First-principles data

crystal & symmetry & functional & result \\
\hline
Hf$_{4}$Mn$_{3}$Ru & P4/mmm & r2SCAN & magnetization 0.24 T; DOS spin polarization at E$_{F}$ -59 % \\
CoOsP$_{2}$Rb & I$\bar{4}$m2 & r2SCAN & unscreened Drude plasma frequency ħω_p 2.61 eV; lowest of the three principal unscreened plasma energies 0.86 eV; lowest bulk plasmon energy 15.35 eV; fraction of incident sunlight absorbed by an opaque specimen 61 %; visible transmittance T$_{vis}$ at a film thickness of 10 nm 28 %; spectral extent of optical hyperbolicity 0.03 eV \\
SrCaMnTe3 & Cmcm & r²SCAN+rVV10 & m$_{e}$* along a 0.39 m_0; electron effective mass along b 0.73 m_0; electron mass parallel to the c-axis 0.80 m_0 \\
CaGa$_{3}$Pd$_{4}$Sr$_{2}$ & P$\bar{4}$m2 & r2SCAN & G 18.3 GPa; E-modulus 50.4 GPa; lateral contraction ratio ν 0.38; ρ 6.57 g/cc; bulk modulus (K) 69.4 GPa; Ranganathan–Ostoja-Starzewski anisotropy index 0.37 \\
Sr7O(BO3)4 & C2/c & r²SCAN shifted to the HSE06 gap & long-wavelength index of refraction 1.72; high-frequency dielectric constant ε$_{∞}$ 2.94; n(589 nm) 1.73; birefringence in the long-wavelength limit 0.014; double refraction for 589 nm light 0.014; Abbe number V$_{d}$ 58 \\
AuF$_{3}$H$_{2}$K$_{6}$ & C2/m & HSE06 & theoretical electronic band gap 3.39 eV \\
RbAuBr6 & P-1 & HSE06 & theoretical minimum vertical gap between the valence and conduction bands 2.26 eV; theoretical E$_{g}$^SOC 2.05 eV; theoretical spin-orbit-corrected direct band-gap energy 2.22 eV \\
Co$_{4}$GaGe$_{3}$Y$_{2}$ & P$\bar{4}$m2 & r2SCAN & C11 172 GPa; C12 75.5 GPa; C13 95.2 GPa; C33 161 GPa; C44 64.1 GPa; C66 49.4 GPa \\
B$_{2}$CoMn & Pmn2$_{1}$ & r2SCAN & G 161 GPa; E-modulus 401 GPa; lateral contraction ratio ν 0.24; ρ 7.02 g/cc; bulk modulus (K) 256 GPa; Ranganathan–Ostoja-Starzewski anisotropy index 0.30 \\
C$_{2}$Hf$_{4}$PSi & P$\bar{6}$m2 & r2SCAN & P 3p-band center vs. E$_{F}$ (occupied states) -3.38 eV \\
Sr3Ag4Zn2 & C2/m & r2SCAN & per-atom electron population of the occupied Ag(4d) states 9.9; Ag 4d-band center vs. E$_{F}$ (occupied states) -5.04 eV; per-atom electron population of the occupied Zn(3d) states 10; Zn 3d-band center vs. E$_{F}$ (occupied states) -7.53 eV \\
AlCa$_{2}$Cu$_{3}$Zn$_{4}$ & P$\bar{4}$m2 & r2SCAN & G 15.5 GPa; E-modulus 43.0 GPa; lateral contraction ratio ν 0.39; ρ 5.25 g/cc; bulk modulus (K) 60.0 GPa; Ranganathan–Ostoja-Starzewski anisotropy index 6.7 \\